r2SCAN run on MgO, Na_Mg-B_Mg, charge -1, Cs symmetry, local vibrational mode: the 2nd highest of 3 (remark: its lab check passed, but had no case like this) finished: harmonic vibrational frequency shift on substituting ¹⁰B for the defect's ¹¹B = 25.0 1/cm